Calculated properties

According to PET-OMat-S (machine-learned potential), a substitutional Pb impurity at the Al site in rhombohedral Sc₄Cu₂GaAl [R3̄m, No. 166] (on 1 of 4 sublattice sites) has a substitution energy of 0.21 eV.
According to PBEsol, rhombohedral CrB₂(112̄0) [R3̄m, No. 166] (film 8.7 angstroms in thickness) has a mean distance to the nearest neighbour of 1.824 Å, a distance between the film's outermost nuclei of 7.419 Å and a shortest distance between two atoms of 1.632 Å.